Computed values

bare W(110), reaction HfI4 → HfI3* + I* at a full inhibitor layer of trimethoxy(propyl)silane (bound by Si(nPr)(OMe)3 → SiC5H13O2* + CH2O* + ½ H2; 2.0 per nm²), less one molecule per cell,, 1.48 nm² cell, gas at 10 Pa | transition-state theory on r²SCAN+rVV10 (remark: not checked against measurements; the product can fall back, so it assumes a further step that takes 1 s; the reference layer relaxed to a lower form; with estimated vibrations) | log10 of the site-normalised net rate (s⁻¹) at 150 °C, parallel reactions not considered: -3.8 | log10 of the site-normalised net rate (s⁻¹) at 250 °C, parallel reactions not considered: -2.9 | log10 of the site-normalised net rate (s⁻¹) at 350 °C, parallel reactions not considered: -2.3
amorphous SiO2 with 4.1 OH per nm², reaction C6H4N3* + H2 → benzotriazole + H* at a full inhibitor layer of benzotriazole (bound by benzotriazole + OH* → C6H4N3* + H2O; 2.1 per nm²), 1.45 nm² cell, gas at 10 Pa | transition-state theory on ωB97M-V//r²SCAN+rVV10 (remark: r2SCAN+rVV10 missed its lab check on layers' densities and losses; one patch of a glass that a learned potential made; the slab has a lower form) | log10 of the site-normalised net rate (s⁻¹) at 150 °C, parallel reactions not considered: -17.9 | log10 of the site-normalised net rate (s⁻¹) at 250 °C, parallel reactions not considered: -14.1 | log10 of the site-normalised net rate (s⁻¹) at 350 °C, parallel reactions not considered: -11.4 | log10 of the site-normalised net rate (s⁻¹) at 450 °C, parallel reactions not considered: -9.5
a-HfO2 (6.7 OH/nm²), reaction C2H5O* + H* → EtOH at a full inhibitor layer of ethanol (bound by EtOH + OH* → C2H5O* + H2O; 5.9 per nm²), lateral cell area: 1.19 nm² | transition-state theory on HSE06-D3(BJ)//r²SCAN+rVV10 (remark: r2SCAN+rVV10 missed its lab check on layers' densities and losses; one patch of a glass that a learned potential made; the loss may only thin the layer) | log10 of the site-normalised net rate (s⁻¹) at 150 °C, parallel reactions not considered: 6.2 | log10 of the site-normalised net rate (s⁻¹) at 250 °C, parallel reactions not considered: 8.4 | log10 of the site-normalised net rate (s⁻¹) at 350 °C, parallel reactions not considered: 9.5 | log10 of the site-normalised net rate (s⁻¹) at 450 °C, parallel reactions not considered: 10.2
amorphous Si3N4 surface with 4.3 NH2 nm⁻² and 4.3 NH nm⁻², reaction BuSH → SBu* + H* (by S-H scission, opening one of the surface's Si-N bonds; BuSH = butanethiol), supercell area 1.16 nm², p_gas = 10 Pa | transition-state theory on optB88-vdW//r²SCAN+rVV10 (remark: r2SCAN+rVV10 missed its lab check on sticking probabilities; its edge-sharing tetrahedra may be unusually reactive; one patch of a glass that a learned potential made; the product can fall back, so it assumes a further step that takes 1 s; the slab has a lower form; with estimated vibrations) | log10 of the site-normalised net rate (s⁻¹) at 150 °C, parallel reactions not considered: -5.4 | log10 of the site-normalised net rate (s⁻¹) at 250 °C, parallel reactions not considered: -7.1 | log10 of the site-normalised net rate (s⁻¹) at 350 °C, parallel reactions not considered: -8.2 | log10 of the site-normalised net rate (s⁻¹) at 450 °C, parallel reactions not considered: -9.1
Ru(0001) (clean surface), reaction Hf(OiPr)4 → C12H27HfO4* + H* (by C-H scission; Hf(OiPr)4 = tetraisopropoxohafnium), supercell area 1.57 nm², p_gas = 10 Pa | transition-state theory on rev-vdW-DF2//r²SCAN+rVV10 (remark: this method missed its lab check on sticking probabilities; assumes that the H is carried off; with estimated vibrations) | log10 of the site-normalised net rate (s⁻¹) at 150 °C, parallel reactions not considered: 4.1 | log10 of the site-normalised net rate (s⁻¹) at 250 °C, parallel reactions not considered: 4.1 | log10 of the site-normalised net rate (s⁻¹) at 350 °C, parallel reactions not considered: 4.0 | log10 of the site-normalised net rate (s⁻¹) at 450 °C, parallel reactions not considered: 4.0
bare Mo(110), reaction Mo(cht)(CO)3 → Mo(cht)(CO)2* + CO* (Mo(cht)(CO)3 = tricarbonyl(cycloheptatriene)molybdenum) at a full inhibitor layer of aniline (bound by aniline → C6H6N* + ½ H2; 2.6 per nm²), less one molecule per cell,, 1.54 nm² cell, gas at 10 Pa | transition-state theory on rev-vdW-DF2//r²SCAN+rVV10 (remark: not checked against measurements; a spectator ligand has slipped on or left its metal; an unconfirmed saddle; the product can fall back, so it assumes a further step that takes 1 s; with estimated vibrations) | log10 of the site-normalised net rate (s⁻¹) at 150 °C, parallel reactions not considered: -12.2 | log10 of the site-normalised net rate (s⁻¹) at 250 °C, parallel reactions not considered: -9.7 | log10 of the site-normalised net rate (s⁻¹) at 350 °C, parallel reactions not considered: -8.1
a-Al2O3 (7.2 OH/nm²), reaction O-H* + MoCl5 → O-MoCl4* + HCl at a full inhibitor layer of 1,2,4-triazole (bound by triazole + OH* → C2H2N3* + H2O; 2.7 per nm²), supercell area 1.11 nm², p_gas = 10 Pa | transition-state theory on r²SCAN+rVV10 (remark: not checked against measurements; one patch of a glass that a learned potential made; the slab has a lower form; with estimated vibrations) | log10 of the site-normalised net rate (s⁻¹) at 250 °C, parallel reactions not considered: 0.8 | log10 of the site-normalised net rate (s⁻¹) at 400 °C, parallel reactions not considered: 2.5 | log10 of the site-normalised net rate (s⁻¹) at 550 °C, parallel reactions not considered: 2.0